DFT results

| Crystal | Space group | Case | Method | Remark | Result |
|---|---|---|---|---|---|
| platinum | Fm3̄m | interstitial argon (Arᵢ) diffusion, at the energy minimum Ar displaces one Pt atom and sits on its lattice site | r2SCAN + harmonic transition-state theory | not checked against measurements; run without spin, though r2SCAN would give the crystal moments; the small cell strains the interstitial, raising its energy; the small cell strains the saddle, raising its energy; the barrier differs much at the rougher settings that chose the path; most of the impurity would be trapped at vacancies, so a measured diffusivity would be lower; reaching this path from the most stable site may cost more | log10 diffusivity (m²/s, T = 100 °C) -18.9; log10 diffusivity (m²/s, T = 400 °C) -13.8; log10 diffusivity (m²/s, T = 800 °C) -11.4; apparent activation energy of the diffusion coefficient at 400 °C 0.85 eV; log₁₀ of the diffusivity prefactor in m²/s at 400 °C -7.5 |
| MoN | Pnma | S migration by the interstitial mechanism, at rest S takes a site of N and pushes that atom out, in the fastest direction, along [010] | r2SCAN+rVV10 + harmonic transition-state theory on rescaled r2SCAN geometries and vibrations | not checked against measurements; the small cell strains the interstitial, raising its energy; the barrier along one axis is at rougher settings; a lower path may have been missed; most of the impurity would be trapped at vacancies, so a measured diffusivity would be lower | log10 diffusivity (m²/s, T = 100 °C) -68.1; log10 diffusivity (m²/s, T = 400 °C) -40.9; log10 diffusivity (m²/s, T = 800 °C) -28.3; apparent activation energy of the diffusion coefficient at 400 °C 4.51 eV; log₁₀ of the diffusivity prefactor in m²/s at 400 °C -7.1 |
| dititanium nitride | P4₂/mnm | interstitial sulfur (Sᵢ) diffusion, parallel to [001], the direction of highest diffusivity, at equilibrium S replaces one N and pushes it off its site | PBEsol + harmonic transition-state theory on rescaled r2SCAN geometries and vibrations | not checked against measurements; the lowest interstitial has a host atom off its site, which may take a high barrier to reach; in the undisturbed crystal it would dissolve less, bind to vacancies more strongly and perhaps move faster; one saddle of the network is mostly a move of host atoms, with an assumed prefactor; reaching this path from the most stable site may cost more | log10 diffusivity (m²/s, T = 100 °C) -15.5; log10 diffusivity (m²/s, T = 400 °C) -11.8; log10 diffusivity (m²/s, T = 800 °C) -10.1; apparent activation energy of the diffusion coefficient at 400 °C 0.62 eV; log₁₀ of the diffusivity prefactor in m²/s at 400 °C -7.2 |
| trimolybdenum silicide | Pm3̄n | interstitial chlorine (Clᵢ) diffusion | r2SCAN+rVV10 + harmonic transition-state theory on rescaled r2SCAN geometries and vibrations | not checked against measurements; one hop wasn't confirmed by a DFT saddle, so a barrier may be higher; most of the impurity would be trapped at vacancies, so a measured diffusivity would be lower | log10 diffusivity (m²/s, T = 100 °C) -10.6; log10 diffusivity (m²/s, T = 400 °C) -9.0; log10 diffusivity (m²/s, T = 800 °C) -8.3; apparent activation energy of the diffusion coefficient at 400 °C 0.25 eV; log₁₀ of the diffusivity prefactor in m²/s at 400 °C -7.1 |
| zirconium nitride | Fm3̄m | interstitial phosphorus (Pᵢ) diffusion, at the energy minimum P displaces one N atom and sits on its lattice site | r2SCAN+rVV10 + harmonic transition-state theory on rescaled r2SCAN geometries and vibrations | not checked against measurements; the small cell strains the saddle, raising its energy; most of the impurity would be trapped at vacancies, so a measured diffusivity would be lower | log10 diffusivity (m²/s, T = 100 °C) -46.3; log10 diffusivity (m²/s, T = 400 °C) -28.5; log10 diffusivity (m²/s, T = 800 °C) -20.3; apparent activation energy of the diffusion coefficient at 400 °C 2.95 eV; log₁₀ of the diffusivity prefactor in m²/s at 400 °C -6.4 |
| Al3Sc | Pm-3m | Br migration by the interstitial mechanism, at rest Br takes a site of Al and pushes that atom out | PBEsol + harmonic transition-state theory on rescaled r2SCAN geometries and vibrations | not checked against measurements; the small cell strains the saddle, raising its energy; most of the impurity would be trapped at vacancies, so a measured diffusivity would be lower | log10 diffusivity (m²/s, T = 100 °C) -22.8; log10 diffusivity (m²/s, T = 400 °C) -16.0; log10 diffusivity (m²/s, T = 800 °C) -12.8; apparent activation energy of the diffusion coefficient at 400 °C 1.13 eV; log₁₀ of the diffusivity prefactor in m²/s at 400 °C -7.5 |
| Ta | P42/mnm | H migration by the interstitial mechanism, no tunneling, in the slowest direction, nearly isotropic | r2SCAN+rVV10 + harmonic transition-state theory on rescaled r2SCAN geometries and vibrations | the same calculation in r2SCAN missed its lab check on activation energies | log10 diffusivity (m²/s, T = 100 °C) -13.1; log10 diffusivity (m²/s, T = 400 °C) -9.9; log10 diffusivity (m²/s, T = 800 °C) -8.6; apparent activation energy of the diffusion coefficient at 400 °C 0.51 eV; log₁₀ of the diffusivity prefactor in m²/s at 400 °C -6.1 |
| pentatitanium trisilicide | P6₃/mcm | interstitial hydrogen (Hᵢ) diffusion, slowest diffusion direction, in the (001) plane, tunneling neglected | r2SCAN + harmonic transition-state theory | not checked against measurements | log10 diffusivity (m²/s, T = 100 °C) -26.3; log10 diffusivity (m²/s, T = 400 °C) -17.0; log10 diffusivity (m²/s, T = 800 °C) -12.8; apparent activation energy of the diffusion coefficient at 400 °C 1.53 eV; log₁₀ of the diffusivity prefactor in m²/s at 400 °C -5.6 |
| molybdenum monocarbide | P6̄m2 | interstitial fluorine (Fᵢ) diffusion, fluorine substitutes for and ejects a lattice carbon atom during migration, within the (001) plane, where diffusion is slowest | r2SCAN+rVV10 + harmonic transition-state theory on rescaled r2SCAN geometries and vibrations | not checked against measurements; most of the impurity would be trapped at vacancies, so a measured diffusivity would be lower | log10 diffusivity (m²/s, T = 100 °C) -42.4; log10 diffusivity (m²/s, T = 400 °C) -26.5; log10 diffusivity (m²/s, T = 800 °C) -19.1; apparent activation energy of the diffusion coefficient at 400 °C 2.64 eV; log₁₀ of the diffusivity prefactor in m²/s at 400 °C -6.7 |
| vanadium aluminum carbide | P6₃/mmc | interstitial oxygen (Oᵢ) diffusion, [001] direction, where diffusivity is lowest | RPBE + harmonic transition-state theory on rescaled r2SCAN geometries and vibrations | not checked against measurements; one saddle of the network is mostly a move of host atoms, with an assumed prefactor | log10 diffusivity (m²/s, T = 100 °C) -76.0; log10 diffusivity (m²/s, T = 400 °C) -44.5; log10 diffusivity (m²/s, T = 800 °C) -29.8; apparent activation energy of the diffusion coefficient at 400 °C 5.24 eV; log₁₀ of the diffusivity prefactor in m²/s at 400 °C -5.2 |
| iridium monosilicide | Pnma | interstitial helium (Heᵢ) diffusion, path through substitutional He formed by Si kick-out, along the minimum-D direction [001] | PBEsol + harmonic transition-state theory on rescaled r2SCAN geometries and vibrations | not checked against measurements; the barrier within one plane is at rougher settings; one hop wasn't confirmed by a DFT saddle, so a barrier may be higher; most of the impurity would be trapped at vacancies, so a measured diffusivity would be lower | log10 diffusivity (m²/s, T = 100 °C) -28.5; log10 diffusivity (m²/s, T = 400 °C) -18.0; log10 diffusivity (m²/s, T = 800 °C) -13.2; apparent activation energy of the diffusion coefficient at 400 °C 1.74 eV; log₁₀ of the diffusivity prefactor in m²/s at 400 °C -5.0 |
| RhSi | Pnma | Ar migration by the interstitial mechanism, at rest Ar takes a site of Si and pushes that atom out, in the slowest direction, along [100] | PBEsol + harmonic transition-state theory on rescaled r2SCAN geometries and vibrations | not checked against measurements; the small cell strains the interstitial, raising its energy; the small cell strains the saddle, raising its energy; one saddle of the network is mostly a move of host atoms, with an assumed prefactor; a lower path may have been missed; most of the impurity would be trapped at vacancies, so a measured diffusivity would be lower | log10 diffusivity (m²/s, T = 100 °C) -31.0; log10 diffusivity (m²/s, T = 400 °C) -19.9; log10 diffusivity (m²/s, T = 800 °C) -14.8; apparent activation energy of the diffusion coefficient at 400 °C 1.84 eV; log₁₀ of the diffusivity prefactor in m²/s at 400 °C -6.1 |
| titanium aluminum nitride TiAlN₂ | I4₁/amd | interstitial chlorine (Clᵢ) diffusion, Cl on the N site with that atom kicked out in the ground state, along the fastest diffusion direction, in the (001) plane | r2SCAN + harmonic transition-state theory | not checked against measurements; the small cell strains the interstitial, raising its energy; the small cell strains the saddle, raising its energy; a lower path may have been missed; most of the impurity would be trapped at vacancies, so a measured diffusivity would be lower | log10 diffusivity (m²/s, T = 100 °C) -55.9; log10 diffusivity (m²/s, T = 400 °C) -34.3; log10 diffusivity (m²/s, T = 800 °C) -24.3; apparent activation energy of the diffusion coefficient at 400 °C 3.58 eV; log₁₀ of the diffusivity prefactor in m²/s at 400 °C -7.5 |
| gold | Fm3̄m | interstitial carbon (Cᵢ) diffusion | RPBE + harmonic transition-state theory on rescaled r2SCAN geometries and vibrations | the same calculation in r2SCAN missed its lab check on diffusivities | log10 diffusivity (m²/s, T = 100 °C) -13.2; log10 diffusivity (m²/s, T = 400 °C) -10.1; log10 diffusivity (m²/s, T = 800 °C) -8.6; apparent activation energy of the diffusion coefficient at 400 °C 0.52 eV; log₁₀ of the diffusivity prefactor in m²/s at 400 °C -6.2 |
| tantalum disilicide | P6₂22 | interstitial carbon (Cᵢ) diffusion, along the slowest direction, in the (001) plane | RPBE + harmonic transition-state theory on rescaled r2SCAN geometries and vibrations | not checked against measurements; most of the impurity would be trapped at vacancies, so a measured diffusivity would be lower | log10 diffusivity (m²/s, T = 100 °C) -15.3; log10 diffusivity (m²/s, T = 400 °C) -11.3; log10 diffusivity (m²/s, T = 800 °C) -9.3; apparent activation energy of the diffusion coefficient at 400 °C 0.69 eV; log₁₀ of the diffusivity prefactor in m²/s at 400 °C -6.1 |
| vanadium carbide | Fm3̄m | interstitial boron (Bᵢ) diffusion | PBEsol + harmonic transition-state theory on rescaled r2SCAN geometries and vibrations | not checked against measurements; run without spin, though r2SCAN would give the crystal moments; most of the impurity would be trapped at vacancies, so a measured diffusivity would be lower | log10 diffusivity (m²/s, T = 100 °C) -40.5; log10 diffusivity (m²/s, T = 400 °C) -25.3; log10 diffusivity (m²/s, T = 800 °C) -18.2; apparent activation energy of the diffusion coefficient at 400 °C 2.53 eV; log₁₀ of the diffusivity prefactor in m²/s at 400 °C -6.4 |
| W | Pm-3n | C migration by the interstitial mechanism | PBEsol + harmonic transition-state theory on rescaled r2SCAN geometries and vibrations | the same calculation in r2SCAN missed its lab check on diffusivities | log10 diffusivity (m²/s, T = 100 °C) -17.4; log10 diffusivity (m²/s, T = 400 °C) -12.6; log10 diffusivity (m²/s, T = 800 °C) -10.4; apparent activation energy of the diffusion coefficient at 400 °C 0.80 eV; log₁₀ of the diffusivity prefactor in m²/s at 400 °C -6.6 |
| tantalum nitride Ta₄N₃ | I4/mmm | interstitial hydrogen (Hᵢ) diffusion, slowest axis [001], without tunneling correction | r2SCAN + harmonic transition-state theory | not checked against measurements | log10 diffusivity (m²/s, T = 100 °C) -50.1; log10 diffusivity (m²/s, T = 400 °C) -30.2; log10 diffusivity (m²/s, T = 800 °C) -21.0; apparent activation energy of the diffusion coefficient at 400 °C 3.30 eV; log₁₀ of the diffusivity prefactor in m²/s at 400 °C -5.5 |
| one sulfur atom introduced into the amorphous Ru₅₀Ta₅₀ structure | - | ensemble average over cells, tunneling effects ignored | r2SCAN + harmonic transition-state theory | not checked against measurements; the chain of hops may not join up in DFT; mostly host atoms move at a saddle, so the prefactor is poor; for H in metallic glasses such barriers are mostly above the measured ones; a learned potential made the glass; may be off by several orders of magnitude | log₁₀[D(25 °C)/(m²/s)] -47.4; log₁₀[D(100 °C)/(m²/s)] -39.3; log₁₀[D(400 °C)/(m²/s)] -24.8 |
| divanadium nitride | P3̄1m | interstitial fluorine (Fᵢ) diffusion, fast-diffusion direction, parallel to the (001) plane | PBEsol + harmonic transition-state theory on rescaled r2SCAN geometries and vibrations | not checked against measurements; reaching this path from the most stable site may cost more | log10 diffusivity (m²/s, T = 100 °C) -12.3; log10 diffusivity (m²/s, T = 400 °C) -9.8; log10 diffusivity (m²/s, T = 800 °C) -8.6; apparent activation energy of the diffusion coefficient at 400 °C 0.42 eV; log₁₀ of the diffusivity prefactor in m²/s at 400 °C -6.6 |